Calculated properties

crystal & space group & system & theory & remark & result \\
\hline
orthorhombic Ta3Ir2PdGaAl2 & #38 & - & MS-PBEl & - & R at 589 nm 52.44 %; RI at 589 nm 4.000; extinction coefficient at 589 nm 2.940; RI at 193 nm 1.641; extinction coefficient at 193 nm 2.554 \\
rhombohedral MgPb3S2Se2 & #166 & - & r²SCAN+rVV10 & - & electron effective mass m* 0.26 m_e \\
Mn4SiC2As & P-6m2 & - & HSE06 & not the ground state & calculated energy band gap 0.0 eV \\
monoclinic ordered AgAlS1.5Te0.5 & #5 & - & HSE06 & - & lattice parameter a 12.07 Å; unit cell dimension b 5.819 Å; unit-cell parameter c 6.028 Å; theoretical density 4.363 g cm⁻³; mean nearest-neighbour distance 2.382 Å; conventional unit cell angle β 117.5 deg \\
rhombohedral Ca4As2HBr & #166 & - & PBEsol+D3 & - & min. optical phonon freq. at Γ (imag. as negative) 67.43 cm-1 \\
HfCdMg2 & P4/mmm & on the lattice of TiCdMg2 & BEEF-vdW & - & bulk modulus B_0 81 GPa \\
Y4SiPTeSe & Imma & C2/m order with 100% unlike pairs & SevenNet-0 (machine-learned potential) & - & V/N 26 Å³/atom \\
CaAl2SnO6 & P-3m1 & - & vdW-DF3-opt2 & - & directional harmonic mean hole mass ⟨1/m_h*⟩⁻¹ 0.907 m_e \\
tetragonal Y3Cu2Au & #123 & - & HSE06 & - & ΔE_f -0.5 eV/atom \\
rhombohedral KTlCa2Br6 & #146 & keeping the KTlPb2Br6 lattice & HSE06 & - & calculated direct gap E_g,dir 5.248 eV; median of the optical transition energies 8.905 eV \\
Mn2Fe3Ni2 & I4mm & -2% biaxial strain in the (110) plane & MEAM (force field) & - & V/N 12 Å³/atom \\
tetragonal PbSnZnSe3 & #107 & - & PBEsol & - & ΔE_f -0.4 eV/atom \\
cubic LiNbPtZn & #216 & - & N12 & doubtful & static dielectric constant κ 37 \\
BaSr2O3 & Immm & Imm2 order & HSE06 & - & calculated energy band gap 3.9 eV \\
cubic CoPS (cobalt phosphosulfide) & #198 & - & HSE06 & - & ΔE_f -0.6 eV/atom \\
orthorhombic CS2 (carbon disulfide) & #64 & at a pressure of 4 GPa & HSE06+D3(BJ) & - & calculated energy band gap 3.0 eV \\